Calculations on a (0001)-oriented hcp Cu surface (8.2 Å slab) with PBEsol yield an average nearest-neighbor distance ⟨dNN⟩ of 2.506 Å, a z_max − z_min of the slab's atomic positions of 6.130 Å and a minimum interatomic distance of 2.506 Å. Calculations on a nanosheet of InGaSSe (R3m, no. 160) (2L) with PBE+D3(BJ) yield an average nearest-neighbor distance ⟨dNN⟩ of 2.513 Å, a thickness between the outermost atoms of 13.07 Å and an average spacing between neighboring layers of 8.029 Å. Calculations on a nanosheet of MoTe4Br (P-1, no. 2) (2L) with PBE+D3(BJ) yield an average nearest-neighbor distance ⟨dNN⟩ of 2.762 Å, a thickness between the outermost atoms of 10.95 Å and an average spacing between neighboring layers of 6.455 Å. Calculations on a (110)-oriented VRuSi surface (F-43m, no. 216) (6.0 Å slab) with PBEsol yield an average nearest-neighbor distance ⟨dNN⟩ of 2.385 Å, a z_max − z_min of the slab's atomic positions of 3.993 Å and a minimum interatomic distance of 2.348 Å.